Simulation summary

R-3m Bi2Te3(0001) on R-3m Bi2Te2Se(0001) by r²SCAN+rVV10 with HSE06 band edges => valence offset (film less substrate) 0.0711 eV, conduction offset (film less substrate) 0.0363 eV
P-6m2 LiPd(10-10) on Fm-3m Cu(111) by r²SCAN+rVV10 => work of separation 3.12 J/m², shortest distance across 2.40 Å, contact potential -0.329 eV
film of PrSF(001) on CaS(100) by r²SCAN+rVV10 => work of separation 1.19 J/m², shortest distance across 2.68 Å, interface dipole 1.56 eV
film of BiGa on amorphous Al2O3 by r2SCAN meta-GGA (remark: a learned potential made the glass; this method failed a lab check: effective work function on HfO₂) => effective work function 4.16 eV
RbTmS2(0001)/MgI2(0001) heterojunction by r²SCAN+rVV10 with HSE06 band edges (remark: 4f levels left out) => valence offset (film less substrate) 3.73 eV, conduction offset (film less substrate) 2.78 eV
Ga0.6875In0.3125As–In0.1875Al0.25Ga0.5625As0.875Sb0.125 heterointerface, (001) orientation, at the in-plane lattice constant of GaAs by HSE06 + spin-orbit coupling => electron barrier from the first layer into the second 0.400 eV, hole barrier from the first layer into the second -0.0402 eV, calculated first layer's gap 0.878 eV, calculated second layer's gap 1.24 eV
film of Nd(0001) on cubic TaN(100) by r²SCAN+rVV10 => work of separation 2.60 J/m², shortest distance across 2.42 Å, contact potential 0.311 eV
TiSe(10-10)/Bi2O2Te(112) by r²SCAN+rVV10 with HSE06 band edges (remark: this method failed a lab check: a barrier's change between two metals on one substrate) => hole barrier 0.455 eV
MnSb(10-10)/SrIn2P2(10-10) by r²SCAN+rVV10 with HSE06 band edges (remark: this method failed a lab check: a barrier's change between two metals on one substrate) => electron barrier 1.29 eV, hole barrier -0.292 eV
Fm-3m TiN(100) on I-42d AgInTe2(001) by r²SCAN+rVV10 with HSE06 band edges (remark: this method failed a lab check: a barrier's change between two metals on one substrate) => electron barrier 0.801 eV, hole barrier -0.00403 eV
tetragonal TaNi2Al5 in No. 139 by r2SCAN meta-GGA => density 6.55 g/cm³, energy above competing phases 48 meV/atom, cohesive energy 4.90 eV/atom, states at Fermi level 0.29 per eV per atom
P63/mmc ZrNi3(10-11) on F-43m BAs(110) by r²SCAN+rVV10 (remark: this method failed a lab check: work of separation) => work of separation 3.57 J/m²
InP(110)–Ir interface by r²SCAN with HSE06 band edges (remark: this method failed a lab check: a barrier's change between two contacts on one III–V crystal; this method failed a lab check: a barrier's change between two nitrides or other such compounds on Si or Ge) => electron barrier 0.112 eV, hole barrier 1.22 eV
film of YbHg(110) on cubic ZnS(110) by r²SCAN+rVV10 (remark: this method failed a lab check: work of separation) => work of separation 1.54 J/m²
Cmcm YGe(010) on P42/mnm TiO2(100) by r²SCAN+rVV10 (remark: this method failed a lab check: work of separation) => work of separation 1.67 J/m²
film of VB2(10-11) on cubic CdS(110) by r²SCAN+rVV10 (remark: this method failed a lab check: work of separation) => work of separation 1.17 J/m²